Computed values

When the gas-phase dissociation SeH(OtBu) → Se(OtBu) + H is calculated with r²SCAN-D4//ωB97X-D3(BJ) (remark: not checked against measurements), the bond strength (BDE, 0 K) is 2.85 eV. When the gas-phase dissociation SiH3(OtBu) → SiH2(OtBu) + H is calculated with CCSD(T)//ωB97X-D3(BJ) (remark: not checked against measurements), the bond strength (BDE, 0 K) is 3.93 eV.